Simulation summary

Formula  Symmetry  Case  experimental value  Theory  Remark  Energy of formation [eV/atom]
BeHgSnSe$_4$  I$\bar{4}$, no. 82  -  -  PET-OMAD-S (machine-learned potential)  -  -0.40
CsRbH2Cl4  I422  -  -  r²SCAN  -  -1.45
TlRbK$_2$Cl$_4$  P2/m, no. 10  -  -  r²SCAN  -  -1.95
ordered In$_{0.25}$Al$_{0.75}$Te  P6$_3$mc, no. 186  -  -  r2SCAN+D3(BJ)  -  -0.42
Pb$_3$SrTa$_2$O$_9$  P$\bar{3}$m1, no. 164  -  -  HSE  -  -2.21
TiPt$_2$SSe$_5$  Cm, no. 8  -  -  r2SCAN+D3(BJ)  -  -0.73
Pb$_7$Si$_4$C$_3$  R3m, no. 160  -  -  PET-OMat-S (machine-learned potential)  -  0.72
MnFeCo$_3$Pt$_3$  P4mm, no. 99  -  -  DFT-LDA  doubtful: it includes the strain energy of another functional's geometry  -0.03
Ag3CuSe2  R-3m  -  -  vdW-DF3-opt1  doubtful: it includes the strain energy of another functional's geometry  0.15
RuCo$_4$Ni$_3$  C2/m, no. 12  -  -  SevenNet-l3i5 (machine-learned potential)  -  0.04
Ge$_6$Si$_3$C  I$\bar{4}$m2, no. 119  -  -  GGA-PBEsol  -  0.25
RbNaLiNiO$_2$  I$\bar{4}$m2, no. 119  -  -  GGA-PBEsol  -  -1.09
IrCo$_2$NiAl$_4$  R$\bar{3}$m, no. 166  -  -  MS-B86bl  doubtful: it includes the strain energy of another functional's geometry  -0.75
BaZrN2  I-42d  -  -  RPA@r2SCAN  -  -1.30
CaPd2SiP  I4mm  -  -  LAK  doubtful: it includes the strain energy of another functional's geometry  -0.77
Ag$_8$Ni  I4/mmm, no. 139  -  -  WC  doubtful: it includes the strain energy of another functional's geometry  0.09
PdPt$_6$Au$_2$In$_3$  P3m1, no. 156  -  -  GGA-PBEsol  -  -0.20
Ga$_2$Al$_4$N$_3$As$_3$  P3m1, no. 156  -  -  HSE  doubtful: it includes the strain energy of another functional's geometry  -0.46
RuCu$_6$Pd$_2$  Immm, no. 71  -  -  GGA-PBEsol  doubtful  0.05
HfTi$_2$C  Cmmm, no. 65  -  -  PET-OMat-S (machine-learned potential)  -  -0.47
RuPt$_2$Al$_4$  C2/m, no. 12  -  -  SevenNet-0 (machine-learned potential)  -  -0.71
HfNb$_2$Sn  P2$_1$/m, no. 11  -  -  TM  -  -0.27
IrCo$_3$  P$\bar{6}$m2, no. 187  -  -  GGA-PBEsol  not the ground state  0.08
Ge3Pb8C  P3m1  -  -  HSE  doubtful: it includes the strain energy of another functional's geometry  0.55
TaMoSi  Pnma, no. 62  -  -  PET-OMat-S (machine-learned potential)  -  -0.48
GaBSi$_4$P$_2$  I$\bar{4}$, no. 82  -  -  HSE  doubtful: it includes the strain energy of another functional's geometry  -0.06
Ru2Co3Rh  Pmm2  -  -  r²SCAN  -  0.11
ordered Hg$_{0.2}$Zn$_{0.8}$S$_{0.4}$Se$_{0.6}$  R3m, no. 160  -  -  r²SCAN  -  -0.74
GeBi2Te4  R3m  R3m order with 30% unlike pairs  GeBi2Te4 (R-3m): formation enthalpy = -114 kJ/mol, or -0.169 eV/atom  DFT-LDA  doubtful: it includes the strain energy of another functional's geometry  -0.17
ZrNiSi$_3$  P2/m, no. 10  -  -  AM05  doubtful: it includes the strain energy of another functional's geometry  -0.73
C6H18Si2S  C2/c  -  -  PET-MAD-S 1.6+D3(BJ) (machine-learned potential)  -  -0.26
Cs$_3$SO$_4$F  P$\bar{4}$3m, no. 215  -  -  r2SCAN+rVV10  -  -2.28